Computed values

Task: estimate the DFT (PBEsol) result for Bi2TiAlO6 (I4mm).
Answer: net spin moment 0.05 μB/atom

Q: What does DFT (PBEsol) give for a neutral phosphorus vacancy defect (Vac(P)) in NiAsP (Pca21) (24-atom cell)?
A: The density of states within about 0.4 eV of the Fermi energy is 0.287 states/eV per atom.

Task: estimate the DFT (PBEsol) result for the (10-10) surface of Ti2CN (R-3m) (4.3 Å film).
Answer: density of states within about 0.2 eV of the Fermi energy 0.562 states/eV per atom

Q: What does hybrid DFT (HSE06) give for ordered ZnS0.5Se0.5 (P-4m2)?
A: The computed widest band gap in the vicinity of the Fermi level is 2.860 eV and the computed energy gap between occupied and unoccupied states is 2.860 eV.

Q: What does LAK give for the (001) surface of Ag2CO3 (P21/m) (10.0 Å film)?
A: The electron affinity χ is 4.89 eV.

Q: What does rVV10 give for a neutral gallium vacancy defect (Vac(Ga)) (site 3 of 3) in TlGa3Ge4Te4 (P1) (24-atom cell)?
A: The average outward displacement of the defect's nearest neighbors is -0.279 Å and the maximum host-atom displacement is 1.293 Å.

Task: estimate the DFT (PBEsol) result for the (001) surface of WMo (Pmmm) (15.6 Å film).
Answer: density of states within about 0.2 eV of the Fermi energy 0.655 states/eV per atom

Task: estimate the r2SCAN+SOC result for the (100) surface of ThGeTe (I4/mmm) (4.2 Å film) (remark: doubtful: it includes the strain energy of another functional's geometry).
Answer: γ_surf 0.82 J m⁻²

Q: What does PBE+D3(BJ) give for an iodine-for-selenium substitution (I(Se)) in tetradymite-type Sb2SeTe2 (R-3m) (14.3% I)?
A: The computed energy gap between occupied and unoccupied states is 0.000 eV.

Task: estimate the DFT (PBE) result for a 2D form of ordered InTe0.5S0.5.
Answer: enthalpy of mixing from the two-dimensional end members InTe and InS of the same structure type 16.68 meV per atom

Q: What does DFT (PBEsol) give for the (10-10) surface of BaTaS3 (P63/mmc) (12.0 Å film) (remark: doubtful: it includes the strain energy of another functional's geometry)?
A: The γ_surf is 0.34 J m⁻².

Task: estimate the HSE06@PBE result for ordered Cs2Na0.5Li0.5GaCl6 (R3m).
Answer: computed band gap Eg 4.59 eV

Q: What does DFT (PBEsol) give for a nitrogen-for-oxygen substitution (N(O)) (site 4 of 4) in MgTa2O6 (Pmn21) (1 in 24) (remark: doubtful)?
A: The maximum site-projected spin moment is 0.540 μ_B.

Q: What does WC give for a lithium-for-magnesium substitution (Li(Mg)) (site 1 of 2) in MgZn2O3 (P3m1) (1 in 6) (remark: doubtful)?
A: The net μ_spin per cell is 0.258 μ_B and the maximum site-projected spin moment is 0.029 μ_B.

Q: What does AM05 give for a neutral scandium-on-yttrium antisite (Sc(Y)) (site 2 of 2) in ordered YSc0.5In0.5N2 (R3m) (32-atom cell, from the pure elements) (remark: doubtful: it includes the strain energy of another functional's geometry)?
A: The defect formation enthalpy ΔHf is -0.28 eV.

Q: What does DFT (PBEsol) give for the (11-20) surface of Al2NP (R-3m) (7.8 Å film)?
A: The work function is 4.66 eV.